First-principles data

Crystal, Symmetry, Method, Result
Ag3VTe4, Pmn21, r2SCAN+rVV10, electric field gradient V_zz at V 0.33 ×10²¹ V/m²; η of the EFG at V 0.58; V NQCC (absolute value) 0.414 MHz; highest nuclear quadrupole resonance frequency of vanadium 0.086 MHz
MgO6Pb2U, "P21/c, #14", DFT (r2SCAN), energy above the convex hull 40 meV/atom; E_coh 5.40 eV/atom; density ρ 9.09 g/cc; ΔE_f with SOC -2.377 eV/atom